adsorbate-free GaN(10-10), band of the skeletal bend at N bonded to two C and two Ga (mixed with the skeletal bend at Ga bonded to four N; rock of CH3 bonded to N; the higher in wavenumber of 2 such; one mode per cell) at the reacting site after the step Hf(NMe2)4 → Hf(NMe2)3* + NMe2*, supercell cross-section 1.0 nm²
functional: PBEsol
remark: the product may have lower forms
harmonic frequency: 490 cm^-1

bare Co(0001), surface Co atom (bonded to 9 Co, and to C and Mo of the adsorbate; 0.1 Å above the adsorbate-free surface's top heavy atom; one of 3 alike) beside the adsorbed product of the step Mo(CO)6 → Mo(CO)5* + CO*, coverage 1.19 per nm²
functional: r2SCAN ΔSCF on r2SCAN+rVV10 geometries
remark: its lab check passed, but had no case like this; the product may have lower forms; about the mean of a spin-split line
Co 2p3/2 core-level shift with respect to the substrate line: -0.07 eV
initial-state contribution to the Co 2p3/2 core-level shift relative to the substrate peak: -0.04 eV
Co 2p3/2 core-level shift from the substrate line (final-state part only): -0.03 eV

one CH4 molecule on suspended monolayer hexagonal BN with a 13-atom hole of the three rings around one B whose 9 rim atoms are each passivated by one H, in its physisorption well on the way out
functional: r2SCAN+rVV10
center-of-mass distance from the midplane of the sheet: 1.06 Å
lateral distance of the center of mass from the defect center: 0.04 Å
charge carried by the molecule according to Bader partitioning: 0.00 e
shortest distance from the molecule's H to the sheet's H: 2.45 Å
maximum C–H bond distance in the guest molecule: 1.093 Å
max. atomic displacement (sheet): 0.86 Å

amorphous Ga-Zn-O with Ga:Zn = 1:2, O atom (bonded to 1 Ga and 2 Zn; 3.29 Å from the defect) at an O vacancy with one H 3.9 Å away (charge -1; as H on metal; the missing O was bonded to 4 Zn; the metals nearest to the vacant site are Zn at 1.6 Å, Zn at 1.8 Å, Zn at 1.9 Å, Zn at 2.1 Å and Zn at 2.9 Å)
functional: r²SCAN
remark: not checked against measurements; a learned potential made the glass; it may ionize in a larger cell; metals trap two of the electrons, and in HSE06 such forms are almost never as stable as charge +1; without the cell's charged background, about 0.2 eV higher per unit of positive charge; with the core hole its sign may differ
initial-state O 1s core-level shift (CLS) from the mean O binding energy in the defect-free film: -0.13 eV
O 1s binding energy shift without final-state effects, relative to the same atom in the absence of the defect: -0.16 eV

β-Ga2O3 (C2/m), S on O's site, on the O site with 3 Ga neighbours at a mean 1.91 Å, net spin 1 μB at charge +1 and 0 μB at charge 0
functional: HSE06 + one-dimensional multiphonon theory
remark: one charge is never the lowest (negative U); the host also self-traps holes; near or past the s-wave limit, so it only shows fast capture; such values missed their lab check badly, and real capture can be far faster
direct MPE hole capture cross section at room temperature (initial charge 0): 1.6e-14 cm²
direct MPE hole capture cross section at 150 K (initial charge 0): 2.2e-14 cm²
direct MPE hole capture cross section at 450 K (initial charge 0): 1.3e-14 cm²
direct multiphonon hole capture coefficient at room temperature for the defect in charge state 0: 9.5e-08 cm³/s
Ea of the hole-capture cross-section σp(T) around 300 K (initial charge state q = 0): -0.01 eV

β-ZrF4(-111) slab, ligand transfer F* + SiCl2(CH3)2 → Cl* + SiFCl(CH3)2, which hands Cl to a top Zr atom (originally bonded to 6 F), 1.80 nm^2 surface supercell
functional: r2SCAN+rVV10
remark: not checked against measurements
adsorption energy of the unreacted molecule (negative = exothermic): -0.70 eV
overall reaction energy, separated reactants to separated products: -0.20 eV
energy of the adsorbed product state with respect to the separated reactants: -0.73 eV
ΔE_des of the gaseous product: 0.53 eV

near-interface O interstitial in the m-HfO2(001)/a-SiO2 stack, host a-SiO2, depth from interface 2: 5.4 Å, bonded neighbors: 2 Si at q = 0, 2 Si at q = -2
functional: TASK
remark: one site in one model; the defect moves or rebonds away from this site; not converged with the cell's size; the same calculation in HSE06 missed its lab check
effective correlation energy U_eff at charge state -1: -0.31 eV

GaAl3P4 (P-43m), Nb substitutional on Ga (NbGa), ordered phase of the alloy, optimal growth conditions for incorporation, chemical potentials of -1.22 eV (Nb) and -0.06 eV (Ga) relative to their elemental references
functional: r2SCAN with HSE06 band edges
remark: not checked against measurements
defect formation energy of the +2 charge state for EF at the valence band edge: 1.43 eV
defect formation energy of the +1 charge state for EF at the valence band edge: 1.84 eV
defect formation energy of the 0 charge state for EF at the valence band edge: 2.83 eV
defect formation energy of the -1 charge state for EF at the valence band edge: 5.25 eV
defect formation energy of the -2 charge state for EF at the valence band edge: 8.18 eV
formation energy with the Fermi level at midgap: 2.83 eV

bare Al(111), ordered monolayer of the amine C18H39N (R-NH2 → RNH2*, R = octadecyl), 4.15 molecules per nm², 2 per cell
functional: rev-vdW-DF2
remark: not checked against measurements
work function Φ of the uncoated substrate: 4.25 eV

amorphous Ga-Zn-O with Ga:Zn = 1:1, O atom (bonded to 1 Ga and 2 Zn at 1.83 to 1.95 Å), pristine, quenched model 3
functional: HSE06 on r2SCAN geometries
remark: such values missed their lab check; a learned potential made the glass
¹⁷O QCC (C_Q): 6.04 MHz

sliding parallel MoSi2N4 bilayer, from AbBcBbA BcCaCcB to AbBcBbA CaAbAaC stacking, at 8 GPa vertical pressure, sites listed from the bottom up, capitals for anions
functional: optB86b-vdW
remark: not checked against measurements; this method probably binds layers somewhat too strongly
energy barrier to lateral sliding of the layers: 38.26 meV per unit cell
sliding energy barrier per unit area: 5.243 meV/Å^2

C-type Y2O3, Hf substitutional on Y (HfY), Y sublattice position coordinated by 6 O atoms, mean separation 2.28 Å, total spin magnetization 1 μB (charge state 0), 0 μB (charge state -1), metastable state of the -1 defect
functional: DD-r2SCAN + one-dimensional multiphonon theory with HSE06 coupling
remark: a lower electronic state was found; such values missed their lab check badly, and real capture can be far faster
direct nonradiative multiphonon electron capture cross section at room temperature, initial charge state 0: 1.4e-14 cm²

amorphous In-Ga-O with In:Ga = 1:5, O atom (bonded to 3 Ga at 1.79 to 1.98 Å), pristine, quenched model 5
functional: HSE06 on r2SCAN geometries
remark: such values missed their lab check; a learned potential made the glass; the sign means little, as η is near 1
¹⁷O QCC (C_Q): 4.27 MHz

F⁻ attack on a SiF3-NHSi(CH3)3 cluster representing SiCN with Si–N bond rupture in aqueous medium, 3 extra explicit H2O, [etchant] = 1 M, associative pathway
functional: ωB97M-V/C-PCM//B3LYP-D4
remark: this method missed its lab check; the change with temperature is unreliable; ωB97M-V's Si-N barriers are far below those from measured etch rates
log10 of the per-bond transition state theory rate in s⁻¹ at 80 °C in 1 M etchant: 5.7

wurtzite GaN with Mg on 8.33% of the cation sites and Si on 8.33% of the cation sites, (0001) film at -2% biaxial strain, one quasi-random Ga40Mg4Si4N48 cell, uniform polarization reversal through the layered hexagonal structure
functional: r2SCAN+rVV10
remark: not checked against measurements
polarization switching barrier: 652.7 meV per formula unit
relative energy of the reversed state (initial state = 0, dopants not redistributed): 2.2 meV per formula unit
spontaneous polarization Ps (half the switched charge along c): 143.4 μC/cm²

CoTi (Pm-3m), one C atom captured by the Co monovacancy, C coordinated by 2 Co and 4 Ti, vacancy formation energy included, C referenced to diamond and removed Co to elemental Co
functional: PBEsol on rescaled r2SCAN geometries
remark: not checked against measurements; run without spin, though r2SCAN and PBEsol would make the crystal ferromagnetic; a site further from the vacancy may bind it more
energy of solution ΔE_sol (ZPE not included): 0.49 eV